Simulation summary

Crystal & Case & Functional & Remark & Result \\
\hline
hydroxylated wurtzite ZnO(0001), with 5.6 bridging OH per nm² & C atom (in C6H15InN; bonded to 2 H, N and C) of the adsorbed product of the step O-H* + InMe2(dmp) → O-InMe(dmp)* + CH4 (dmp = 3-dimethylaminopropyl), coverage 0.92 per nm² & r²SCAN ΔSCF on r²SCAN+rVV10 geometries & its lab check passed, but had no case like this; the slab has an unscreened polarization field; the slab's own field lowers the top's lines by roughly 0.2 eV against the substrate's; the product may have lower forms & C 1s binding energy (referenced to the vacuum level of the adsorbate-free surface, calibrated to one measured line) 289.37 eV \\
zinc blende AlAs & silicon-silicon pair (Si$_{Al}$–Si$_{Al}$), charge 0, Cs symmetry, local vibrational mode: the 3rd highest of 6 found about its light atoms, mostly of atoms other than the defect's Si and Si, in a phonon gap & RPBE at r²SCAN's lattice & its lab check passed, but had no case like this; the defect has a further local mode, which wasn't calculated & ω$_{harm}$ (64-site cell, 1 k-point) 322 cm^-1 \\